First-principles data

crystal & case & theory & remark & result \\
\hline
amorphous InGaZnO_x (In/Ga/Zn molar ratio 2/2/1) & In atom (bonded to 6 O; 3.38 Å from the defect) at interstitial H (charge -1; as a hydroxyl; nearest metals Ga at 2.3 Å, In at 2.6 Å, In at 2.7 Å, Ga at 2.7 Å and In at 2.9 Å) & LAK on r²SCAN geometries & such values missed their lab check, which had only other elements; a learned potential made the glass; the structure isn't a minimum in HSE06; metals trap two of the electrons, and in HSE06 such forms are almost never as stable as charge +1 & indium-115 quadrupolar coupling C_Q 147 MHz \\
amorphous InGaZnO_x (In/Ga/Zn molar ratio 5/1/6) & In atom (with a share of the trapped electrons; neighbours O at 2.11, 2.13, 2.16 and 2.65 Å; nearest metal In at 2.78 Å; 4.52 Å from the defect) at interstitial H (charge -1; as a hydroxyl; nearest metals Zn at 2.4 Å, In at 2.6 Å, In at 2.8 Å, In at 2.9 Å and In at 3.1 Å) & r²SCAN & such values missed their lab check, which had only other elements; a learned potential made the glass; metals trap two of the electrons, and in HSE06 such forms are almost never as stable as charge +1; includes a lasting rearrangement of the glass & indium-115 quadrupolar coupling C_Q 251 MHz; EFG asymmetry parameter η 0.70 \\
low-density a-InGaZnO$_{4}$ (ρ = 5.24 g/cm³) & In atom (bonded to 6 O; 3.54 Å from the defect) at an O vacancy (charge +2; the missing O was bonded to 1 In, 1 Ga and 1 Zn; nearest metals In at 2.2 Å, Zn at 2.2 Å, Ga at 2.8 Å, Zn at 3.1 Å and In at 3.5 Å) & r²SCAN & such values missed their lab check, which had only other elements; a learned potential made the glass; includes a lasting rearrangement of the glass & indium-115 quadrupolar coupling C_Q 151 MHz; EFG asymmetry parameter η 0.88 \\
amorphous InGaZnO_x (In/Ga/Zn molar ratio 4/2/3) & In atom (bonded to 6 O; 2.76 Å from the defect) at interstitial H (charge -1; as a hydroxyl; nearest metals Zn at 2.4 Å, Zn at 2.6 Å, Ga at 2.7 Å, In at 2.8 Å and In at 2.8 Å) & r²SCAN & such values missed their lab check, which had only other elements; a learned potential made the glass; metals trap two of the electrons, and in HSE06 such forms are almost never as stable as charge +1 & indium-115 quadrupolar coupling C_Q -97 MHz; EFG asymmetry parameter η 0.66 \\
amorphous InGaZnO_x (In/Ga/Zn molar ratio 5/1/3) & In atom (bonded to 5 O; 3.86 Å from the defect) at an O vacancy holding one H (charge +1; as H on metal; the missing O was bonded to 3 In and 1 Zn; nearest metals Zn at 1.8 Å, In at 2.2 Å, In at 2.3 Å, In at 2.5 Å and In at 3.6 Å) & HSE06 on r²SCAN geometries & such values missed their lab check, which had only other elements; a learned potential made the glass & indium-115 quadrupolar coupling C_Q 195 MHz \\
amorphous InGaZnO_x (In/Ga/Zn molar ratio 2/1/1) & In atom (bonded to 5 O; to 6 O without the defect; 3.34 Å from the defect) at an O vacancy holding one H (charge -1; as H on metal; the missing O was bonded to 3 In and 1 Ga; nearest metals In at 1.8 Å, In at 2.4 Å, Ga at 2.6 Å, In at 3.5 Å and In at 3.6 Å) & LAK on r²SCAN geometries & such values missed their lab check, which had only other elements; a learned potential made the glass; it may ionize in a larger cell; metals trap two of the electrons, and in HSE06 such forms are almost never as stable as charge +1; includes a lasting rearrangement of the glass; the sign means little, as η is near 1 & indium-115 quadrupolar coupling C_Q 257 MHz \\
amorphous oxide of In and Zn in the atomic ratio 1:1 & In atom (bonded to 5 O; 2.36 Å from the defect) at an O vacancy (charge 0; the missing O was bonded to 4 In; nearest metals In at 1.9 Å, In at 2.1 Å, In at 2.2 Å, In at 2.4 Å and Zn at 3.5 Å) & HSE06 on r²SCAN geometries & such values missed their lab check, which had only other elements; a learned potential made the glass; it may ionize in a larger cell & indium-115 quadrupolar coupling C_Q 166 MHz \\
amorphous InGaZnO_x (In/Ga/Zn molar ratio 2/1/3) & In atom (with a share of the trapped electrons; neighbours O at 2.16, 2.23, 2.27, 2.31 and 2.44 Å; nearest metal Zn at 2.71 Å; 1.89 Å from the defect) at an O vacancy (charge 0; the missing O was bonded to 2 In and 1 Zn; nearest metals Zn at 1.7 Å, In at 1.9 Å, In at 2.1 Å, In at 3.3 Å and Zn at 3.5 Å) & HSE06 on r²SCAN geometries & such values missed their lab check, which had only other elements; a learned potential made the glass; it may ionize in a larger cell & indium-115 quadrupolar coupling C_Q 246 MHz; EFG asymmetry parameter η 0.77 \\
amorphous In-Ga-Zn oxide (In:Ga:Zn = 3:2:1) & In atom (bonded to 5 O; 3.48 Å from the defect) at interstitial H (charge -1; as H on metal; nearest metals Ga at 1.6 Å, In at 2.5 Å, In at 2.7 Å, Ga at 3.2 Å and Ga at 3.3 Å) & r²SCAN & such values missed their lab check, which had only other elements; a learned potential made the glass; usually not the lowest form at this charge; includes a lasting rearrangement of the glass & indium-115 quadrupolar coupling C_Q -190 MHz; EFG asymmetry parameter η 0.81 \\
amorphous oxide of In and Ga in the atomic ratio 1:1 & In atom (bonded to 5 O; 2.76 Å from the defect) at interstitial H (charge -1; as a hydroxyl; nearest metals Ga at 2.3 Å, In at 2.5 Å, In at 2.8 Å, In at 3.1 Å and In at 3.4 Å) & LAK on r²SCAN geometries & such values missed their lab check, which had only other elements; a learned potential made the glass; metals trap two of the electrons, and in HSE06 such forms are almost never as stable as charge +1; includes a lasting rearrangement of the glass & indium-115 quadrupolar coupling C_Q 183 MHz \\
amorphous In$_{2}$O$_{3}$ (a-In$_{2}$O$_{3}$) & In atom (bonded to 6 O; 3.71 Å from the defect) at interstitial H (charge -1; as H on metal; nearest metals In at 1.8 Å, In at 2.0 Å, In at 2.2 Å, In at 3.0 Å and In at 3.4 Å) & LAK on r²SCAN geometries & such values missed their lab check, which had only other elements; a learned potential made the glass; usually not the lowest form at this charge; includes a lasting rearrangement of the glass & indium-115 quadrupolar coupling C_Q 119 MHz \\
amorphous InGaZnO_x (In/Ga/Zn molar ratio 2/1/2) & In atom (bonded to 5 O; to 6 O without the defect; 2.60 Å from the defect) at an O vacancy holding two H (charge 0; as two H on metals; the missing O was bonded to 2 In, 1 Ga and 1 Zn; nearest metals Zn at 1.9 Å, In at 2.2 Å, Ga at 2.3 Å, In at 2.6 Å and Zn at 3.1 Å) & HSE06 on r²SCAN geometries & such values missed their lab check, which had only other elements; a learned potential made the glass; includes a lasting rearrangement of the glass & indium-115 quadrupolar coupling C_Q 171 MHz \\
amorphous oxide of In and Ga in the atomic ratio 3:1 & In atom (bonded to 6 O; 3.47 Å from the defect) at interstitial H (charge -1; as a hydroxyl; nearest metals In at 2.6 Å, Ga at 2.6 Å, In at 2.8 Å, In at 2.8 Å and In at 3.1 Å) & r²SCAN & such values missed their lab check, which had only other elements; a learned potential made the glass; it may ionize in a larger cell; metals trap two of the electrons, and in HSE06 such forms are almost never as stable as charge +1; includes a lasting rearrangement of the glass & indium-115 quadrupolar coupling C_Q 215 MHz; EFG asymmetry parameter η 0.83 \\
amorphous InGaZnO_x (In/Ga/Zn molar ratio 4/1/1) & In atom (bonded to 5 O; 2.47 Å from the defect) at interstitial H (charge +1; as a hydroxyl; nearest metals Zn at 2.4 Å, In at 2.5 Å, In at 2.6 Å, In at 2.7 Å and In at 2.7 Å) & r²SCAN & such values missed their lab check, which had only other elements; a learned potential made the glass & indium-115 quadrupolar coupling C_Q 234 MHz; EFG asymmetry parameter η 0.89 \\
amorphous InGaZnO_x (In/Ga/Zn molar ratio 3/1/2) & In atom (bonded to 6 O; 3.96 Å from the defect) at an O vacancy (charge 0; the missing O was bonded to 2 In and 1 Ga; nearest metals In at 1.7 Å, In at 1.9 Å, Ga at 2.3 Å, In at 3.3 Å and In at 3.7 Å) & LAK on r²SCAN geometries & such values missed their lab check, which had only other elements; a learned potential made the glass; it may ionize in a larger cell & indium-115 quadrupolar coupling C_Q -197 MHz \\
amorphous In-Ga-Zn oxide (In:Ga:Zn = 1:1:2) & In atom (bonded to 6 O; 3.69 Å from the defect) at an O vacancy holding two H (charge +2; as one H on metal and a hydroxyl; the missing O was bonded to 1 In, 1 Ga and 2 Zn; nearest metals In at 2.0 Å, Zn at 2.2 Å, Zn at 2.4 Å, Ga at 2.6 Å and Zn at 3.5 Å) & LAK on r²SCAN geometries & such values missed their lab check, which had only other elements; a learned potential made the glass; includes a lasting rearrangement of the glass & indium-115 quadrupolar coupling C_Q 183 MHz \\
amorphous InGaZnO_x (In/Ga/Zn molar ratio 1/3/2) & In atom (bonded to 5 O; 2.56 Å from the defect) at interstitial H (charge +1; as a hydroxyl; nearest metals Zn at 2.4 Å, Zn at 2.5 Å, In at 2.6 Å, Ga at 2.6 Å and In at 2.7 Å) & LAK on r²SCAN geometries & such values missed their lab check, which had only other elements; a learned potential made the glass & indium-115 quadrupolar coupling C_Q 223 MHz \\
amorphous InGaZnO_x (In/Ga/Zn molar ratio 3/1/1) & In atom (bonded to 6 O at 2.10 to 2.44 Å), defect-free, quenched sample 3 & LAK on r²SCAN geometries & such values missed their lab check, which had only other elements; a learned potential made the glass & indium-115 quadrupolar coupling C_Q -271 MHz \\
amorphous In-Zn oxide (In:Zn = 1:2) & In atom (bonded to 6 O; 2.72 Å from the defect) at interstitial H (charge +1; as a hydroxyl; nearest metals Zn at 2.5 Å, Zn at 2.5 Å, In at 2.7 Å, In at 2.9 Å and Zn at 3.1 Å) & HSE06 on r²SCAN geometries & such values missed their lab check, which had only other elements; a learned potential made the glass; includes a lasting rearrangement of the glass & indium-115 quadrupolar coupling C_Q -182 MHz \\
amorphous In-Ga oxide (In:Ga = 1:2) & In atom (bonded to 6 O; 3.95 Å from the defect) at interstitial H (charge -1; as H on metal; nearest metals In at 1.8 Å, Ga at 2.1 Å, Ga at 3.1 Å, Ga at 3.4 Å and Ga at 3.7 Å) & LAK on r²SCAN geometries & such values missed their lab check, which had only other elements; a learned potential made the glass; usually not the lowest form at this charge & indium-115 quadrupolar coupling C_Q 91 MHz \\
amorphous In-Zn oxide (In:Zn = 2:1) & In atom (bonded to 6 O; 3.84 Å from the defect) at interstitial H (charge +1; as a hydroxyl; nearest metals Zn at 2.3 Å, In at 2.6 Å, In at 2.6 Å, Zn at 2.6 Å and In at 2.9 Å) & r²SCAN & such values missed their lab check, which had only other elements; a learned potential made the glass & indium-115 quadrupolar coupling C_Q 127 MHz; EFG asymmetry parameter η 0.75 \\